First-principles data

Q: What does HSE06 give for substitutional chromium on the tellurium site (Cr_Te) in tellurium dioxide (space group No. 15)?
A: The transition level above valence band (+1/0) is 0.27 eV, the transition level below conduction band (+1/0) is 3.50 eV, the transition level above valence band (0/-1) is 1.29 eV and the transition level below conduction band (0/-1) is 2.48 eV.

Task: estimate the HSE06 result for interstitial F in orthorhombic BaF2 (space group Pnma).
Answer: transition level above valence band (+1/0) 0.77 eV

Q: What does r²SCAN with HSE06 band edges give for substitutional silicon on the antimony site (Si_Sb) in lanthanum orthoantimonate (space group No. 14) (remark: further charges may be stable)?
A: The transition level above valence band (+1/-1) is 1.60 eV and the transition level below conduction band (+1/-1) is 3.36 eV.

Task: estimate the r²SCAN with HSE06 band edges result for substitutional niobium on the hafnium site (Nb_Hf) in ordered Hf0.5Ti0.5O2 (space group No. 88) (remark: further charges may be stable).
Answer: transition level above valence band (+1/0) 3.62 eV and transition level below conduction band (+1/0) 1.34 eV

Q: What does r²SCAN with HSE06 band edges give for substitutional manganese on the niobium site (Mn_Nb) in Nb9O25P (space group No. 82) (site 8g at 0.11 0.22 -0.01) (remark: further charges may be stable; By its imaginary polar vibration the perfect crystal would distort at 0 K, and these numbers are for the undistorted form)?
A: The transition level above valence band (+2/-1) is 0.91 eV, the transition level below conduction band (+2/-1) is 2.78 eV and the transition level below conduction band (-1/-2) is 1.20 eV.

Task: estimate the r²SCAN with HSE06 band edges result for an aluminum antisite on the nitrogen site (Al_N) in 3C-aluminum nitride (remark: further charges may be stable).
Answer: transition level above valence band (+4/+3) 2.06 eV

Q: What does HSE06 give for a tellurium monovacancy (V_Te) in calcium tin telluride (Ca3SnTe4) (space group No. 123) (site 1d at 0.5 0.5 0.5)?
A: The transition level above valence band (+2/+1) is 0.33 eV, the transition level below conduction band (+2/+1) is 0.64 eV, the transition level above valence band (+1/0) is 0.38 eV, the transition level below conduction band (+1/0) is 0.59 eV, the transition level above valence band (0/-1) is 0.85 eV and the transition level below conduction band (0/-1) is 0.12 eV.

Q: What does HSE06 give for a hydrogen interstitial defect (H_i) in orthorhombic dicalcium silicide (space group No. 62)?
A: The transition level above valence band (+1/-1) is 0.32 eV and the transition level below conduction band (+1/-1) is 0.39 eV.

Task: estimate the DD-RSH-CAM result for the vanadium self-interstitial in tetragonal scheelite BVO.
Answer: transition level above valence band (+2/0) 2.06 eV and transition level below conduction band (+2/0) 1.85 eV

Task: estimate the HSE06 result for a hydrogen interstitial defect (H_i) in ordered Sr0.5Ca1.5Ge (space group No. 26).
Answer: transition level above valence band (+1/-1) 0.25 eV and transition level below conduction band (+1/-1) 0.57 eV

Task: estimate the HSE06 result for substitutional iron on the zinc site (Fe_Zn) in strontium zinc arsenide (SrZn2As2) (space group No. 164).
Answer: transition level above valence band (0/-1) 1.04 eV and transition level below conduction band (0/-1) 0.11 eV

Q: What does DD-RSH-CAM give for substitutional lithium on the cadmium site (Li_Cd) in rock-salt cadmium sulphide (space group No. 225)?
A: The transition level above valence band (+1/-1) is 0.47 eV and the transition level below conduction band (+1/-1) is 1.10 eV.

Q: What does DD-RSH-CAM give for Se on As's site in SiAs4Se8 (space group F-43m)?
A: The transition level above valence band (+1/0) is 0.63 eV, the transition level below conduction band (+1/0) is 0.37 eV, the transition level above valence band (0/-1) is 0.81 eV and the transition level below conduction band (0/-1) is 0.19 eV.

Task: estimate the HSE06 result for the selenium-gallium pair (Se_As–Ga_As) in gallium(III) arsenide (remark: at or just beyond a band edge in HSE06).
Answer: transition level above valence band (+2/+1) -0.09 eV and transition level below conduction band (+2/+1) 1.44 eV

Q: What does r²SCAN with HSE06 band edges give for the nitrogen self-interstitial (N_i) in gallium aluminum nitride (Ga2AlN3) (space group No. 44)?
A: The transition level above valence band (+2/+1) is 0.47 eV.

Q: What does HSE06 give for an arsenic monovacancy (V_As) in chalcopyrite cadmium silicon arsenide (remark: further charges may be stable)?
A: The transition level above valence band (+3/+1) is 0.02 eV, the transition level below conduction band (+3/+1) is 1.41 eV, the transition level above valence band (+1/0) is 0.33 eV, the transition level below conduction band (+1/0) is 1.10 eV, the transition level above valence band (0/-1) is 0.43 eV and the transition level below conduction band (0/-1) is 1.00 eV.

When Si (Fd-3m) is measured, the defect level above the valence band is 0.55 eV (for Cd, acceptor), the defect level below the conduction band is 0.45 eV (for Cd, acceptor), the defect level above the valence band is 0.55 eV (for Cd, double acceptor, singly charged level) and the defect level below the conduction band is 0.45 eV (for Cd, double acceptor, doubly charged level).
Q: What does HSE06 give for a substitutional cadmium impurity (Cd_Si) in silicon?
A: The transition level above valence band (+1/0) is 0.23 eV, the transition level below conduction band (+1/0) is 0.91 eV, the transition level above valence band (0/-1) is 0.55 eV, the transition level below conduction band (0/-1) is 0.60 eV, the transition level above valence band (-1/-2) is 1.03 eV and the transition level below conduction band (-1/-2) is 0.12 eV.

Task: estimate the HSE06 result for substitutional nitrogen on the selenium site (N_Se) in CdCu2S2Se2Si (space group No. 5) (remark: further charges may be stable).
Answer: transition level above valence band (0/-1) 0.32 eV and transition level below conduction band (0/-1) 1.55 eV

Task: estimate the HSE06 result for interstitial Sb in zinc-blende GaSb (space group F-43m).
Answer: transition level above valence band (+1/0) 0.22 eV, transition level below conduction band (+1/0) 0.66 eV, transition level above valence band (0/-1) 0.78 eV and transition level below conduction band (0/-1) 0.10 eV

Task: estimate the r²SCAN with HSE06 band edges result for interstitial O in CuNb3O8 (space group P21/c) (remark: further charges may be stable).
Answer: transition level above valence band (-1/-2) 0.98 eV and transition level below conduction band (-1/-2) 0.80 eV

Q: What does HSE06 give for interstitial N in YSc5N6 (space group C2/m)?
A: The transition level above valence band (+1/-1) is 0.46 eV and the transition level below conduction band (+1/-1) is 0.49 eV.

Q: What does HSE06 give for substitutional phosphorus on the silicon site (P_Si) in ordered BeSn0.5Si0.5As2 (space group No. 82)?
A: The transition level above valence band (+1/0) is 1.04 eV and the transition level below conduction band (+1/0) is 0.28 eV.

Task: estimate the DD-RSH-CAM result for the zinc self-interstitial (Zn_i) in wolframite-type zinc tungstate (remark: further charges may be stable).
Answer: transition level above valence band (+1/0) 4.36 eV and transition level below conduction band (+1/0) 1.13 eV

Q: What does HSE06 give for a tin antisite on the copper site (Sn_Cu) in stannite copper cadmium tin selenide (remark: further charges may be stable)?
A: The transition level above valence band (+3/+2) is 0.07 eV, the transition level below conduction band (+3/+2) is 0.54 eV, the transition level above valence band (+2/+1) is 0.19 eV, the transition level below conduction band (+2/+1) is 0.42 eV, the transition level above valence band (+1/0) is 0.61 eV and the transition level below conduction band (+1/0) is 0.00 eV.